## A-type Sc₂O₃, [112̄0] axis strained by +3.6%, remaining dimensions unchanged
PBEsol results
avg. NN distance rNN: 2.117 Å
minimum first-shell distance around Sc: 2.054 Å
longest center-to-vertex distance in the Sc coordination polyhedron: 2.445 Å

## ordered Mg₀.₅Zn₀.₅Se [#31]
PET-OMat-S (machine-learned potential) results
V/N: 25.3 Å³ per atom